First-principles data

r²SCAN+SOC run on La₃Ag₂Au₂Sn₄ in Imm2, orthorhombic (remark: doubtful: it includes the strain energy of another functional's geometry) finished: ΔH_mix relative to La₃Ag₄Sn₄ (C2/m) and La₃Au₄Sn₄ (C2/m) = -5.267 meV per atom